First-principles data

| Crystal | System | Method | Remark | Result |
|---|---|---|---|---|
| the reaction HCOOH* → HCO* + OH* on Ru(10-15) precovered with 0.6 cymene per nm² | 1.69 nm² cell, cymene: p-cymene | harmonic transition-state theory on optB88-vdW//rev-vdW-DF2 | the same calculation in rev-vdW-DF2 missed its lab check on clean surfaces' barriers; an adsorbed state may be short-lived; the search may have missed a lower arrangement of the layer | log10(k_1/s⁻¹), forward step, T = 200 °C 9.5; log10(k_1/s⁻¹), forward step, T = 300 °C 10.2; log10(k_1/s⁻¹), forward step, T = 400 °C 10.7 |
| MoOCl4* → MoOCl3* + Cl* on Mo(110) already carrying 10.7 × 10¹⁴ NH/cm² | simulation cell of 1.12 nm² in the surface plane | harmonic transition-state theory on RPBE//rev-vdW-DF2 | the layer rearranges into a higher form than its reference, and a lower one may exist; may be too fast, as any rise to the separated fragments isn't counted | log10(k_1/s⁻¹), forward step, T = 200 °C 8.3; log10(k_1/s⁻¹), forward step, T = 300 °C 9.1; log10(k_1/s⁻¹), forward step, T = 400 °C 9.6; log₁₀ of the reaction probability per gas-surface collision at 300 °C, without blocking by the layer -0.1 |